Calculated properties

- rhombohedral InBiSnTe4 (R3m), two-dimensional crystal, 1-layer: rev-vdW-DF2 computed energy band gap 0.28 eV